Computed values

Compound & Case & Theory & Remark & E_vac − E_VBM [eV] \\
\hline
W2Se3S & sheet, +3% uniaxial strain along a shortest lattice vector, other dimensions held & PBE & - & 5.27 \\
HgSbSeS2 & 2D form, +1.6% biaxial strain in its plane & HSE06@PBE & - & 6.50 \\
GeSSe & 2D form, +3% biaxial strain in its plane & HSE06 & doubtful & 6.90 \\
CdSnBr6 & 2D form, on the lattice of ZnSnBr6 & r2SCAN & - & 7.46 \\
aluminium chloride & 2D form, +1% biaxial strain in its plane & r2SCAN & - & 8.35 \\
InGaS2 & sheet & PBEsol & doubtful & 6.55 \\
antimony sulfide & 2D form, on the lattice of Sb2Se3 & SCAN & - & 5.76 \\
HfZrSn2Se8 & 2D form & LDA & - & 6.08 \\